Calculated properties

Within DFT-PBEsol, randomly distributed Ge_Rh substitutional defects in cubic elemental rhodium (Fm-3m) (5.8 per 100 lattice sites) is found to have a typical Ge–Ge nearest-neighbor distance of 3.48 Å, a typical separation of Ge from its nearest Rh neighbour of 2.62 Å and a typical Rh–Rh nearest-neighbor distance of 2.66 Å.